Simulation summary

compound	system	method	remark	baseline mean ICOHP per surviving Cu–Cu back bond, prior to modification, surface Cu that goes on to bond 3 added F [eV]	mean ICOHP of the intact Cu–Cu back bonds after modification, for surface Cu bonded to 3 added F [eV]
clean Cu(100) surface after uptake of 11.8 F atoms/nm²	cell area 1.01 nm²	r²SCAN+rVV10	a rebuilt layer, which a real surface needn't reach; from a provisional projection	-0.91	-0.72